DFT results

DFT (PBEsol) gives a dilute V impurity in trigonal Ti9C2N4 (P-3c1, no. 165) a heat of solution of V on Ti's site of 0.04 eV, a heat of solution of V on Ti's site at saturation of 0.04 eV and a change of volume by one atom of V on Ti's site of -2.9 Å³.
r2SCAN meta-GGA predicts that a dilute V impurity in C49 titanium disilicide has a heat of solution of V on Ti's site of -0.73 eV, a heat of solution of V on Ti's site at saturation of 0.67 eV and a change of volume by one atom of V on Ti's site of -3.7 Å³.